bare Mo(110) surface, surface Mo atom (bonded to 10 Mo, and to Si of the adsorbate; 0.1 Å above the adsorbate-free surface's top heavy atom) beside reacted SiI4 (split into Si (on Mo) and 4 × I (on Mo)), coverage 0.89 per nm² | r2SCAN on r2SCAN+rVV10 geometries (remark: other products may be lower) | ground-state Bader charge of Mo: 0.13 e | final-state partial charge on Mo from Bader analysis, including the charge of the core hole: -0.32 e